According to r2SCAN+rVV10, vacancy-ordered double perovskite cesium titanium(IV) chloride has a ΔH$_{f}$ of -2.24 eV per atom. As measured, it has a formation enthalpy of -1797 kJ/mol.

At the r2SCAN+rVV10 level, AgGa$_{2}$S$_{3}$I (space group No. 8) shows a ΔH$_{f}$ of -0.64 eV per atom.

At the r2SCAN+rVV10 level, Ca$_{2}$BiBr (space group No. 166) shows a ΔH$_{f}$ of -1.48 eV per atom.

At the r2SCAN+rVV10 level, Sr$_{2}$PI (space group No. 166) shows a ΔH$_{f}$ of -1.68 eV per atom.

According to r2SCAN+rVV10, vacancy-ordered double perovskite Cs2HfBr6 (space group Fm-3m) has a ΔH$_{f}$ of -1.93 eV per atom. As measured, Cs2HfBr6 (Fm-3m) has a formation enthalpy of -1793 kJ/mol (298 K).

According to r2SCAN meta-GGA, inverse Heusler Mn$_{2}$CoSi (space group No. 216) has a ΔH$_{f}$ of -0.32 eV per atom.

At the r2SCAN meta-GGA level, Ag$_{2}$SiS$_{3}$ (space group No. 36) shows a ΔH$_{f}$ of -0.46 eV per atom.

According to r2SCAN+rVV10, CuGa$_{2}$Te$_{3}$I (space group No. 8) has a ΔH$_{f}$ of -0.37 eV per atom.